Calculated properties

| Compound | System | Functional | Remark | Summed Bader charge of the atoms from the gas phase at the TS [e] | q_Bader of the atoms that came from the gas, with the products adsorbed [e] |
|---|---|---|---|---|---|
| clean (110) InP | reaction Bi(CH3)3(g) → Bi(CH3)2* + CH3* (dissociative adsorption; Bi(CH3)2 goes to the P atom and CH3 to the In atom) at two bonded surface atoms (bare In and bare P), slab area 1.47 nm² per cell | r²SCAN+rVV10 | charges from the smooth valence density | 0.13 | -0.04 |